Calculated properties

[r²SCAN+rVV10] isolated Co adatom on Mo(110) with 25% Ga in the top layer (remark: the added element's arrangement is assumed): energy change on exchange with a surface atom = -0.443 eV
[r²SCAN+rVV10] β-Si3N4(0001) with 6.0 NH2 and 6.0 NH per nm², reaction N-SiH2Me* + NH3 → N-SiHMe(NH2)* + H2 (co-reactant's ligand exchange; following N-H* + SiH3Me → N-SiH2Me* + H2; the grafted Si is bonded to one NH of the surface), 1.50 nm² cell: length of the new Si-N bond in the product = 1.72 Å, length of the new H-N bond in the product = 1.01 Å
[G0W0@ωB97X-D3(BJ)//ωB97X-D3(BJ)] gaseous N2O, name: nitrous oxide: binding energy of occupied level 1 (counted from the highest, with levels of like energy grouped) = 12.9 eV, binding energy of occupied level 2 (counted from the highest, with levels of like energy grouped) = 16.7 eV, binding energy of occupied level 3 (counted from the highest, with levels of like energy grouped) = 19.2 eV
[transition-state theory on r²SCAN+rVV10] one Ti adatom on the Ta(110) surface biaxially compressed by 3% (remark: not checked against measurements; functionals disagree on its spin; only a scale, as the barrier is under 3 kT): rate per path of hopping in the easiest direction (250 °C) = 1.6e+11 s⁻¹, rate per path of hopping in the easiest direction (400 °C) = 2.7e+11 s⁻¹